Computed values

BaAl₂S₄ (No. 97) by GGA-PBEsol (remark: doubtful) => hole mass (harmonic mean over directions) 1.135 m_e
MgZrPdCu (No. 216), (110) facet, t_film = 13.6 Å by DFT-LDA => density of states within about 0.2 eV of the Fermi level 0.793 states/eV per atom
NiSiSe (Pca21), (010) surface, 11.4 Å film by GGA-PBEsol => surface energy 0.7 J/m²
Pt3Ni5 (P4/mmm) by MEAM (force field) => bulk modulus 214 GPa
Ga₂Al₂P₃As (No. 35) by r²SCAN => lattice constant a 7.804 Å, lattice constant b 7.805 Å, lattice constant c 5.513 Å
PtCuAl (No. 216), (110) facet, t_film = 10.2 Å by r²SCAN => mean distance to the nearest neighbour 2.473 Å, distance between the film's outermost nuclei 8.301 Å, shortest distance between two atoms 2.445 Å
Sn₂PtSe₆ (No. 162) by r2SCAN+rVV10 => mean electron effective mass 0.49 electron masses
Zr₃Ta₂AlC₂ (No. 156), point defect Ga_Al, site fraction 1/4 by GGA-PBEsol => substitution energy -0.2 eV